Calculated properties

Within r²SCAN+rVV10, orthorhombic Be₄CdTe₅ (Pmn2₁) is found to have a bulk modulus of 56 GPa.
Within PBEsol, orthorhombic B₁₄Si₃Ta₁₁TiW (Pmmn) is found to have a bulk modulus of 286 GPa.
Within r²SCAN, tetragonal Be₅Pd₂Rh₄ (I4mm) is found to have a bulk modulus of 212 GPa.
rhombohedral Co₅Fe₃Li₃Si₈Ta₅V₃ (R3m) was studied in r²SCAN, where its bulk modulus equals 202 GPa.
Within r²SCAN, tetragonal NdO₄Pa (P4/mmm) is found to have a bulk modulus of 167 GPa.
Within r²SCAN+rVV10, LaWB4 (Cmmm) is found to have a bulk modulus of 203 GPa.
orthorhombic AuS₂Tl (Pmna) was studied in r²SCAN, where its bulk modulus equals 28 GPa.
trigonal C₄Hf₂KO₂Ti₃ (P-3m1) was studied in r²SCAN, where its bulk modulus equals 189 GPa.